Relaxed structures from a DFT study of a neutral S atom on As's site in clean GaAs(001)-c(4×4)β

They can include metastable forms and reference structures, such as a clean host or a free molecule. Learned potentials proposed many of the starting structures, and made any amorphous part.

A slab (As61Ga48H12S), relaxed in r2SCAN+rVV10 with the first 28 atoms held:
122
Lattice="11.2954 0 0 0 11.2954 0 0 0 32.5" pbc="T T F"
H 3.413 0.589 6
H 9.061 0.589 6
H 5.058 2.235 6
H 10.706 2.235 6
H 0.589 3.413 6
H 6.237 3.413 6
H 3.413 6.237 6
H 9.061 6.237 6
H 5.058 7.882 6
H 10.706 7.882 6
H 0.589 9.061 6
H 6.237 9.061 6
As 4.236 1.412 6.994
As 9.883 1.412 6.994
As 1.412 4.236 6.994
As 7.06 4.236 6.994
As 4.236 7.06 6.994
As 9.883 7.06 6.994
As 1.412 9.883 6.994
As 7.06 9.883 6.994
Ga 0 0 8.406
Ga 5.648 0 8.406
Ga 2.824 2.824 8.406
Ga 8.472 2.824 8.406
Ga 0 5.648 8.406
Ga 5.648 5.648 8.406
Ga 2.824 8.472 8.406
Ga 8.472 8.472 8.406
As 1.422 1.374 9.824
As 7.071 1.373 9.814
As 4.195 4.248 9.819
As 9.843 4.246 9.813
As 1.423 7.021 9.817
As 7.07 7.021 9.823
As 4.197 9.897 9.813
As 9.846 9.893 9.819
Ga 5.61 2.785 11.19
Ga 11.25 2.791 11.199
Ga 5.604 8.441 11.197
Ga 11.259 8.431 11.202
Ga 2.747 5.576 11.268
Ga 8.4 5.566 11.264
Ga 2.755 11.218 11.266
Ga 8.396 11.222 11.258
As 4.196 1.378 12.627
As 9.832 1.357 12.627
As 4.195 7.022 12.615
As 9.833 7.008 12.615
As 1.339 4.166 12.661
As 6.982 4.164 12.669
As 1.35 9.82 12.661
As 7.001 9.822 12.669
Ga 8.448 2.788 14.045
Ga 5.561 11.227 14.045
Ga 2.762 2.758 14.059
Ga 5.592 5.621 14.055
Ga 11.219 5.59 14.053
Ga 2.792 8.423 14.053
Ga 8.42 8.393 14.055
Ga 11.248 11.256 14.059
S 7.008 1.354 15.415
As 4.188 4.182 15.427
As 1.361 7.003 15.431
As 9.815 9.839 15.426
As 1.361 1.355 15.478
As 9.818 4.178 15.504
As 7.009 7.003 15.48
As 4.185 9.841 15.504
Ga 11.245 8.421 16.85
Ga 5.581 2.783 16.86
Ga 11.257 2.769 16.914
Ga 2.763 5.591 16.858
Ga 8.409 5.606 16.924
Ga 5.599 8.406 16.915
Ga 2.751 11.242 16.923
Ga 8.427 11.229 16.868
As 9.804 1.345 18.269
As 4.207 1.374 18.269
As 7.001 4.137 18.277
As 1.389 4.196 18.284
As 4.148 6.988 18.28
As 9.863 7.026 18.28
As 1.321 9.812 18.284
As 7.005 9.872 18.277
Ga 8.408 2.736 19.725
Ga 2.8 2.798 19.73
Ga 5.52 5.522 19.687
Ga 11.272 5.604 19.71
Ga 2.736 8.407 19.71
Ga 8.488 8.49 19.687
Ga 11.207 11.214 19.729
Ga 5.6 11.276 19.724
As 7.005 7.006 20.903
As 1.356 1.357 21.031
As 9.9 4.115 21.038
As 4.106 9.899 21.038
As 7.004 1.358 21.179
As 4.17 4.169 21.237
As 1.357 7.005 21.17
As 9.837 9.843 21.237
Ga 8.429 5.588 22.249
Ga 5.581 8.426 22.247
Ga 11.294 2.723 22.545
Ga 2.713 11.289 22.546
Ga 8.501 0.093 22.679
Ga 5.506 2.623 22.678
Ga 2.617 5.509 22.672
Ga 0.094 8.501 22.672
As 7.118 4.282 23.802
As 9.732 6.894 23.806
As 4.277 7.118 23.801
As 6.889 9.731 23.803
As 10.038 1.34 24.122
As 3.968 1.378 24.122
As 1.38 3.974 24.124
As 1.335 10.034 24.124
As 8.912 3.282 25.223
As 10.729 5.096 25.224
As 6.104 6.109 25.204
As 7.898 7.903 25.204
As 3.28 8.913 25.224
As 5.093 10.731 25.222

A slab (As61Ga48H12S, net moment 0.9 μB), relaxed in r2SCAN+rVV10 with the first 28 atoms held:
122
Lattice="11.2954 0 0 0 11.2954 0 0 0 32.5" pbc="T T F"
H 3.413 0.589 6
H 9.061 0.589 6
H 5.058 2.235 6
H 10.706 2.235 6
H 0.589 3.413 6
H 6.237 3.413 6
H 3.413 6.237 6
H 9.061 6.237 6
H 5.058 7.882 6
H 10.706 7.882 6
H 0.589 9.061 6
H 6.237 9.061 6
As 4.236 1.412 6.994
As 9.883 1.412 6.994
As 1.412 4.236 6.994
As 7.06 4.236 6.994
As 4.236 7.06 6.994
As 9.883 7.06 6.994
As 1.412 9.883 6.994
As 7.06 9.883 6.994
Ga 0 0 8.406
Ga 5.648 0 8.406
Ga 2.824 2.824 8.406
Ga 8.472 2.824 8.406
Ga 0 5.648 8.406
Ga 5.648 5.648 8.406
Ga 2.824 8.472 8.406
Ga 8.472 8.472 8.406
As 1.423 1.373 9.81
As 7.069 1.374 9.828
As 4.195 4.245 9.821
As 9.843 4.248 9.813
As 1.422 7.021 9.828
As 7.071 7.021 9.812
As 4.199 9.893 9.813
As 9.846 9.896 9.821
Ga 5.604 2.789 11.211
Ga 11.258 2.785 11.181
Ga 5.611 8.432 11.19
Ga 11.253 8.439 11.21
Ga 2.748 11.221 11.249
Ga 2.751 5.568 11.276
Ga 8.395 5.575 11.257
Ga 8.402 11.218 11.275
As 4.176 1.348 12.629
As 9.851 1.387 12.626
As 4.195 7.018 12.616
As 9.832 7.011 12.617
As 1.325 4.156 12.671
As 6.995 4.175 12.661
As 1.363 9.83 12.672
As 6.989 9.811 12.66
Ga 2.785 2.771 14.046
Ga 11.223 11.243 14.045
Ga 8.425 2.774 14.058
Ga 5.587 5.606 14.053
Ga 11.221 5.604 14.059
Ga 2.79 8.409 14.059
Ga 8.423 8.407 14.053
Ga 5.586 11.239 14.058
As 7.009 1.355 15.438
As 1.362 7.003 15.438
S 1.36 1.355 15.469
As 4.172 4.18 15.458
As 9.832 4.179 15.48
As 7.009 7.003 15.48
As 4.172 9.84 15.48
As 9.831 9.839 15.458
Ga 5.604 2.767 16.849
Ga 11.249 8.413 16.849
Ga 11.231 2.783 16.931
Ga 2.76 5.598 16.859
Ga 8.409 5.596 16.928
Ga 5.6 8.415 16.92
Ga 2.778 11.228 16.939
Ga 8.405 11.244 16.859
As 9.833 1.311 18.277
As 4.178 1.407 18.276
As 1.403 4.175 18.283
As 6.982 4.151 18.289
As 4.153 6.986 18.283
As 9.859 7.028 18.282
As 1.308 9.832 18.282
As 7.024 9.856 18.29
Ga 8.418 2.746 19.694
Ga 5.521 5.525 19.704
Ga 11.261 5.594 19.693
Ga 2.747 8.417 19.693
Ga 8.489 8.486 19.704
Ga 5.591 11.266 19.694
Ga 2.784 2.782 19.767
Ga 11.224 11.228 19.767
As 7.006 7.005 20.919
As 9.895 4.115 21.039
As 4.112 9.898 21.038
As 1.357 1.357 21.1
As 7.004 1.357 21.141
As 1.357 7.005 21.14
As 4.162 4.164 21.256
As 9.846 9.848 21.256
Ga 5.586 8.428 22.249
Ga 8.425 5.585 22.255
Ga 11.268 2.743 22.574
Ga 2.74 11.268 22.577
Ga 8.494 0.116 22.667
Ga 5.514 2.6 22.666
Ga 2.597 5.513 22.666
Ga 0.114 8.495 22.667
As 7.097 4.287 23.801
As 9.724 6.911 23.802
As 4.286 7.1 23.794
As 6.909 9.725 23.8
As 4.028 1.331 24.15
As 9.981 1.386 24.149
As 1.331 4.027 24.15
As 1.385 9.979 24.15
As 6.101 6.109 25.217
As 7.897 7.903 25.217
As 8.878 3.317 25.261
As 10.695 5.131 25.261
As 3.317 8.874 25.259
As 5.131 10.693 25.259

A slab (As61Ga48H12S), relaxed in r2SCAN+rVV10 with the first 28 atoms held:
122
Lattice="11.2954 0 0 0 11.2954 0 0 0 32.5" pbc="T T F"
H 3.413 0.589 6
H 9.061 0.589 6
H 5.058 2.235 6
H 10.706 2.235 6
H 0.589 3.413 6
H 6.237 3.413 6
H 3.413 6.237 6
H 9.061 6.237 6
H 5.058 7.882 6
H 10.706 7.882 6
H 0.589 9.061 6
H 6.237 9.061 6
As 4.236 1.412 6.994
As 9.883 1.412 6.994
As 1.412 4.236 6.994
As 7.06 4.236 6.994
As 4.236 7.06 6.994
As 9.883 7.06 6.994
As 1.412 9.883 6.994
As 7.06 9.883 6.994
Ga 0 0 8.406
Ga 5.648 0 8.406
Ga 2.824 2.824 8.406
Ga 8.472 2.824 8.406
Ga 0 5.648 8.406
Ga 5.648 5.648 8.406
Ga 2.824 8.472 8.406
Ga 8.472 8.472 8.406
As 1.423 1.373 9.817
As 7.071 1.373 9.819
As 4.197 4.246 9.82
As 9.845 4.247 9.814
As 1.423 7.021 9.819
As 7.071 7.021 9.815
As 4.197 9.895 9.814
As 9.845 9.894 9.82
Ga 5.61 2.785 11.201
Ga 11.256 2.787 11.195
Ga 5.609 8.434 11.192
Ga 11.258 8.433 11.201
Ga 2.749 5.574 11.268
Ga 8.397 5.573 11.258
Ga 2.75 11.22 11.261
Ga 8.396 11.221 11.268
As 4.191 1.362 12.621
As 9.839 1.372 12.621
As 4.195 7.019 12.618
As 9.835 7.01 12.619
As 1.34 4.169 12.665
As 6.997 4.173 12.663
As 1.35 9.817 12.665
As 6.989 9.813 12.663
Ga 2.775 2.758 14.048
Ga 11.237 11.254 14.048
Ga 8.429 2.77 14.057
Ga 5.593 5.61 14.05
Ga 11.226 5.6 14.057
Ga 2.787 8.412 14.057
Ga 8.42 8.403 14.05
Ga 5.583 11.242 14.057
As 4.181 4.187 15.443
As 9.825 9.832 15.443
As 1.362 1.355 15.471
As 7.009 1.355 15.455
As 9.825 4.188 15.486
As 1.362 7.003 15.455
As 7.01 7.003 15.48
As 4.181 9.831 15.486
Ga 5.59 2.775 16.85
Ga 11.248 2.768 16.888
Ga 2.769 5.583 16.859
Ga 8.41 5.595 16.911
Ga 5.601 8.415 16.902
Ga 11.242 8.427 16.85
Ga 2.762 11.242 16.897
Ga 8.421 11.236 16.859
As 9.827 1.342 18.289
As 4.186 1.375 18.288
As 1.373 4.183 18.295
As 6.987 4.151 18.289
As 4.154 6.989 18.282
As 9.859 7.024 18.282
As 1.34 9.824 18.296
As 7.021 9.857 18.289
Ga 8.4 2.736 19.702
Ga 2.805 2.802 19.716
Ga 5.531 5.533 19.683
Ga 11.271 5.613 19.701
Ga 2.739 8.397 19.702
Ga 8.48 8.478 19.684
Ga 11.205 11.208 19.716
Ga 5.61 11.274 19.701
As 7.006 7.006 20.934
S 1.357 1.357 21.005
As 9.907 4.104 21.022
As 4.103 9.907 21.021
As 7.005 1.357 21.174
As 4.164 4.164 21.242
As 1.358 7.004 21.174
As 9.846 9.847 21.243
Ga 8.438 5.574 22.258
Ga 5.575 8.439 22.259
Ga 11.276 2.735 22.546
Ga 2.733 11.276 22.543
Ga 8.491 0.084 22.664
Ga 5.519 2.63 22.662
Ga 2.63 5.516 22.663
Ga 0.085 8.491 22.662
As 7.128 4.271 23.811
As 9.743 6.881 23.813
As 4.271 7.127 23.811
As 6.883 9.742 23.815
As 10.066 1.293 24.098
As 3.936 1.428 24.094
As 1.428 3.938 24.099
As 1.292 10.067 24.097
As 8.947 3.249 25.194
As 10.766 5.061 25.192
As 6.11 6.11 25.208
As 7.902 7.901 25.207
As 3.247 8.948 25.195
As 5.057 10.769 25.194

A slab (As61Ga48H12S), relaxed in r2SCAN+rVV10 with the first 28 atoms held:
122
Lattice="11.2954 0 0 0 11.2954 0 0 0 32.5" pbc="T T F"
H 3.413 0.589 6
H 9.061 0.589 6
H 5.058 2.235 6
H 10.706 2.235 6
H 0.589 3.413 6
H 6.237 3.413 6
H 3.413 6.237 6
H 9.061 6.237 6
H 5.058 7.882 6
H 10.706 7.882 6
H 0.589 9.061 6
H 6.237 9.061 6
As 4.236 1.412 6.994
As 9.883 1.412 6.994
As 1.412 4.236 6.994
As 7.06 4.236 6.994
As 4.236 7.06 6.994
As 9.883 7.06 6.994
As 1.412 9.883 6.994
As 7.06 9.883 6.994
Ga 0 0 8.406
Ga 5.648 0 8.406
Ga 2.824 2.824 8.406
Ga 8.472 2.824 8.406
Ga 0 5.648 8.406
Ga 5.648 5.648 8.406
Ga 2.824 8.472 8.406
Ga 8.472 8.472 8.406
As 1.42 1.375 9.815
As 7.073 1.372 9.82
As 4.196 4.249 9.821
As 9.845 4.246 9.814
As 1.423 7.022 9.82
As 7.07 7.02 9.813
As 4.198 9.892 9.815
As 9.845 9.895 9.821
Ga 5.612 2.787 11.197
Ga 11.253 2.785 11.196
Ga 5.609 8.428 11.194
Ga 11.257 8.433 11.202
Ga 2.75 5.578 11.272
Ga 8.397 5.574 11.256
Ga 2.747 11.22 11.253
Ga 8.401 11.222 11.273
As 4.186 1.363 12.609
As 9.842 1.372 12.635
As 4.197 7.018 12.633
As 9.833 7.009 12.616
As 1.338 4.167 12.661
As 6.997 4.173 12.66
As 1.351 9.823 12.662
As 6.99 9.809 12.659
Ga 2.775 2.757 14.04
Ga 5.576 11.242 14.038
Ga 8.426 2.778 14.063
Ga 5.599 5.6 14.063
Ga 11.222 5.595 14.053
Ga 2.783 8.425 14.06
Ga 8.421 8.401 14.051
Ga 11.246 11.25 14.063
As 6.997 1.34 15.443
As 1.361 7.003 15.433
As 9.825 9.829 15.442
As 1.371 1.373 15.486
As 4.167 4.176 15.454
As 9.826 4.187 15.49
As 7.011 7.003 15.482
As 4.196 9.842 15.495
Ga 5.608 2.776 16.837
Ga 11.253 8.421 16.839
Ga 11.239 2.77 16.911
Ga 2.762 5.604 16.853
Ga 8.406 5.59 16.914
Ga 5.602 8.408 16.911
Ga 2.747 11.225 16.894
Ga 8.421 11.243 16.851
As 9.815 1.328 18.28
S 4.197 1.384 18.255
As 6.976 4.14 18.304
As 1.397 4.189 18.273
As 4.151 6.992 18.284
As 9.863 7.025 18.279
As 1.331 9.821 18.3
As 7.013 9.869 18.275
Ga 8.42 2.739 19.707
Ga 5.527 5.541 19.694
Ga 11.274 5.605 19.708
Ga 2.738 8.4 19.709
Ga 8.48 8.483 19.694
Ga 11.203 11.216 19.734
Ga 5.611 11.261 19.717
Ga 2.773 2.809 19.751
As 7.009 7.008 20.922
As 1.37 1.338 21.035
As 9.899 4.12 21.036
As 4.09 9.922 21.027
As 6.989 1.379 21.159
As 4.186 4.159 21.228
As 1.354 7.007 21.173
As 9.838 9.836 21.239
Ga 5.589 8.455 22.233
Ga 8.434 5.587 22.26
Ga 0.006 2.735 22.532
Ga 2.719 0.001 22.574
Ga 8.487 0.088 22.655
Ga 5.508 2.622 22.694
Ga 2.612 5.501 22.661
Ga 0.089 8.497 22.683
As 7.122 4.28 23.81
As 9.734 6.888 23.822
As 4.276 7.129 23.77
As 6.884 9.74 23.811
As 10.033 1.337 24.088
As 3.969 1.388 24.146
As 1.391 3.964 24.123
As 1.333 10.031 24.134
As 8.917 3.268 25.218
As 10.733 5.083 25.226
As 6.086 6.118 25.191
As 7.886 7.905 25.205
As 3.277 8.898 25.218
As 5.089 10.721 25.231

A slab (As61Ga48H12S, net moment 0.9 μB), relaxed in r2SCAN+rVV10 with the first 28 atoms held:
122
Lattice="11.2954 0 0 0 11.2954 0 0 0 32.5" pbc="T T F"
H 3.413 0.589 6
H 9.061 0.589 6
H 5.058 2.235 6
H 10.706 2.235 6
H 0.589 3.413 6
H 6.237 3.413 6
H 3.413 6.237 6
H 9.061 6.237 6
H 5.058 7.882 6
H 10.706 7.882 6
H 0.589 9.061 6
H 6.237 9.061 6
As 4.236 1.412 6.994
As 9.883 1.412 6.994
As 1.412 4.236 6.994
As 7.06 4.236 6.994
As 4.236 7.06 6.994
As 9.883 7.06 6.994
As 1.412 9.883 6.994
As 7.06 9.883 6.994
Ga 0 0 8.406
Ga 5.648 0 8.406
Ga 2.824 2.824 8.406
Ga 8.472 2.824 8.406
Ga 0 5.648 8.406
Ga 5.648 5.648 8.406
Ga 2.824 8.472 8.406
Ga 8.472 8.472 8.406
As 1.422 1.374 9.824
As 7.071 1.373 9.815
As 4.195 4.248 9.819
As 9.843 4.246 9.814
As 1.423 7.021 9.818
As 7.07 7.021 9.822
As 4.197 9.897 9.814
As 9.846 9.893 9.819
Ga 5.61 2.784 11.191
Ga 11.251 2.79 11.2
Ga 5.605 8.44 11.198
Ga 11.259 8.432 11.202
Ga 2.747 5.575 11.268
Ga 8.4 5.566 11.264
Ga 2.755 11.217 11.266
Ga 8.396 11.222 11.258
As 4.197 1.375 12.628
As 9.83 1.36 12.628
As 4.193 7.021 12.615
As 9.834 7.008 12.616
As 1.337 4.168 12.663
As 6.984 4.161 12.67
As 1.352 9.818 12.663
As 6.999 9.824 12.67
Ga 2.763 2.757 14.054
Ga 8.447 2.787 14.054
Ga 5.592 5.618 14.052
Ga 11.218 5.593 14.058
Ga 2.793 8.42 14.058
Ga 8.419 8.395 14.052
Ga 5.562 11.227 14.054
Ga 11.248 11.257 14.054
S 7.007 1.356 15.432
As 4.187 4.18 15.427
As 1.36 7.003 15.438
As 9.816 9.841 15.427
As 1.361 1.355 15.477
As 9.818 4.181 15.509
As 7.009 7.003 15.477
As 4.185 9.838 15.509
Ga 5.575 2.782 16.865
Ga 11.258 2.769 16.911
Ga 2.762 5.586 16.86
Ga 8.406 5.609 16.923
Ga 5.602 8.402 16.914
Ga 11.246 8.426 16.851
Ga 2.75 11.242 16.92
Ga 8.431 11.231 16.871
As 9.811 1.345 18.275
As 4.198 1.374 18.276
As 6.996 4.139 18.278
As 1.388 4.189 18.291
As 4.149 6.983 18.281
As 9.861 7.031 18.28
As 1.32 9.819 18.291
As 7.008 9.871 18.277
Ga 8.407 2.739 19.717
Ga 2.791 2.789 19.745
Ga 5.512 5.513 19.692
Ga 11.268 5.605 19.701
Ga 2.739 8.407 19.701
Ga 8.496 8.499 19.691
Ga 11.216 11.223 19.744
Ga 5.6 11.273 19.716
As 7.005 7.005 20.891
As 9.896 4.119 21.038
As 4.11 9.895 21.037
As 1.356 1.357 21.077
As 7.004 1.357 21.169
As 1.356 7.005 21.159
As 4.16 4.159 21.252
As 9.846 9.853 21.252
Ga 8.422 5.594 22.242
Ga 5.586 8.42 22.237
Ga 11.274 2.741 22.567
Ga 2.732 11.27 22.569
Ga 8.505 0.114 22.676
Ga 5.502 2.602 22.676
Ga 2.597 5.505 22.669
Ga 0.114 8.505 22.668
As 7.095 4.294 23.79
As 9.719 6.917 23.793
As 4.288 7.096 23.788
As 6.911 9.719 23.788
As 4.016 1.328 24.153
As 9.99 1.389 24.152
As 1.329 4.023 24.154
As 1.383 9.986 24.153
As 6.101 6.109 25.214
As 7.898 7.907 25.214
As 8.873 3.324 25.252
As 10.687 5.137 25.253
As 3.32 8.873 25.252
As 5.133 10.689 25.25
